[ωB97M-V//ωB97X-D3(BJ)] gas-phase reaction WOF4 + CH3SH → WO(CH3S)F3 + HF (remark: this method missed its lab check on activation energies; the saddle lies below the separated products): activation enthalpy at 298 K relative to the separated reactants on the singlet surface = 39.6 kJ mol⁻¹